Computed values

1. Ag₂SO₄(001) on a Si(111) substrate: r2SCAN+rVV10 with HSE06 band edges valence offset (film less substrate) -1.77 eV, conduction offset (film less substrate) 0.276 eV
2. film of a-Si₀.₉B₀.₁O₁.₉₅ on GaN: r2SCAN with hybrid band edges (remark: a learned potential made the glass) hole barrier 2.81 eV
3. Xe(100) on a ScAlN₂(010) [wurtzite (10-10)] substrate, coincidence cell 2: r2SCAN+rVV10 with HSE06 band edges valence offset (film less substrate) -4.15 eV, conduction offset (film less substrate) -1.39 eV
4. film of Lu₂Si₂O₇(010) on ZnPdF₆(12-32): r2SCAN+rVV10 work of separation 1.54 J/m², shortest distance across 1.92 Å, interface dipole -2.18 eV
5. film of BaPd(010) on NbFeSb(110): r2SCAN+rVV10 shortest distance across 2.67 Å, interface dipole -2.06 eV
6. Mn₅B₃ (I4/mcm, no. 140): r²SCAN density 6.97 g/cm³, energy above competing phases 43 meV/atom, cohesive energy 4.64 eV/atom, states at Fermi level 0.40 per eV per atom
7. InGaN₂(010) [wurtzite (10-10)] on a CaMoO₄(001) substrate: r2SCAN+rVV10 with HSE06 band edges valence offset (film less substrate) 2.92 eV, conduction offset (film less substrate) -0.301 eV
8. R-3c AlF3(01-12) on P2/c NiWO4(010): r2SCAN+rVV10 with HSE06 band edges valence offset (film less substrate) -5.84 eV, conduction offset (film less substrate) 1.02 eV
9. film of rock-salt NbN(100) on hexagonal BN(0001), coincidence cell 2: r2SCAN+rVV10 shortest distance across 2.96 Å, interface dipole 0.694 eV
10. P63/mmc CuAlO2(10-10) on F-43m InP(100): r2SCAN+rVV10 shortest distance across 1.67 Å
11. Fm-3m Rh2P(111) on C2/m As2Te3(100): r2SCAN+rVV10 shortest distance across 2.50 Å, interface dipole 0.167 eV
12. film of Na(111) on MoSe₂(0001): r2SCAN+rVV10 (remark: this method failed a lab check: work of separation) work of separation 0.557 J/m²